First-principles data

monoclinic ordered Sn0.5Ge0.5P0.25As0.75 [C2]
functional: hybrid DFT (HSE06)
density of states within about 0.2 eV of the Fermi level: 0.101 states/eV per atom

Au2CdSnSe4 [I-42m]
functional: DFT (LDA)
theoretical band gap: 0.0 eV